[HSE06] Cu3Li in Pm-3m: N(E) within ~0.2 eV of E_F = 0.285 states/eV per atom
[r²SCAN] Br6Tl2W in Fm-3m: N(E) within ~0.2 eV of E_F = 1.124 states/eV per atom
[r²SCAN+rVV10+SOC] Cl6Re in P-31m: N(E) within ~0.2 eV of E_F = 0.464 states/eV per atom, highest spin moment of any atom = 0.861 μB, max. abs. orbital moment on a single atom = 0.197 μB
[r²SCAN] C3CrTaTi in Imm2, with the lattice vectors of CrZrTaC3: N(E) within ~0.2 eV of E_F = 0.253 states/eV per atom, electron spin polarization in an energy window around E_F = 35.13 %, highest spin moment of any atom = 2.671 μB
[PBEsol] CaCdSi2Zn in I-4m2: N(E) within ~0.2 eV of E_F = 0.312 states/eV per atom
[PBEsol] Ni2CuSn in Ama2, at 4 GPa: N(E) within ~0.2 eV of E_F = 0.569 states/eV per atom
[WC] Mg2S3Ta in P-3m1: N(E) within ~0.2 eV of E_F = 0.267 states/eV per atom
[AM05] CuNi4Pt3 in Pmm2: N(E) within ~0.2 eV of E_F = 1.428 states/eV per atom, electron spin polarization in an energy window around E_F = -59.70 %, highest spin moment of any atom = 0.715 μB
[rev-vdW-DF2] S4Te2Zr3 in P3m1, P = 4.5 GPa: N(E) within ~0.2 eV of E_F = 0.287 states/eV per atom
[MS2] NbS2, sheet, +1% uniaxial strain in its plane, at right angles to a shortest lattice vector: N(E) within ~0.2 eV of E_F = 0.636 states/eV per atom
[r²SCAN+rVV10] Re2MoTe6 in C2/m, at 2 GPa: N(E) within ~0.2 eV of E_F = 0.525 states/eV per atom
[r²SCAN-L] Se2Ta in Fmm2: N(E) within ~0.2 eV of E_F = 0.814 states/eV per atom, mean Fermi velocity ⟨v_F⟩ = 2.552 10⁵ m/s